Computed values

crystal & theory & remark & energy of reaction with all species adsorbed separately [eV] \\
\hline
AlCl3(ads) → AlCl2(ads) + Cl(ads) on Al-terminated Ni2Al3(10-11) & r2SCAN+rVV10//rev-vdW-DF2 & this method puts whole depositions too far uphill & 0.19 \\